First-principles data

La5Ru2Au in Fmmm, neutral gold-site vacancy, relative to the pure elements, supercell of 32 atoms
functional: r2SCAN
formation energy: 2.35 eV

InRhF6 in C2/m, freestanding sheet, 2-layer
functional: optB88-vdW
conduction band minimum below the vacuum level: 5.98 eV